DFT results

Formula & System & Functional & Remark & ¹⁷O quadrupolar coupling constant C_Q [MHz] & Electric field gradient asymmetry parameter \\
\hline
InGaZnO$_{4}$ with an amorphous structure & O atom (bonded to 1 In, 1 Ga and 1 Zn; to 1 In, 1 Ga and 2 Zn without the defect; 2.51 Å from the defect) at an O vacancy (charge 0; the missing O was bonded to 3 In and 1 Ga; nearest metals In at 1.5 Å, In at 2.1 Å, Ga at 2.5 Å, In at 2.8 Å and Ga at 3.5 Å) & r2SCAN meta-GGA & such values missed their lab check; a learned potential made the glass & 5.61 & 0.58 \\